Calculated properties

rev-vdW-DF2 predicts that the band of the torsion of OH bonded to Hf (mixed with the motion of the slab's own bonds; one mode per cell) at the reacting site after the step O-Hf(C5H5)2Cl* + H2O → O-Hf(C5H5)2(OH)* + HCl (earlier: HfCp2Cl2 binds at O-H and loses Cl as HCl) on Q³ α-cristobalite SiO₂(101) surface (4.9 SiOH nm⁻²) (lateral cell size 1.6 nm²) (remark: such values missed their lab check in r2SCAN+rVV10; the product may have lower forms; less sure, as it couples to atoms that were held) has a harmonic wavenumber of 569 cm⁻¹.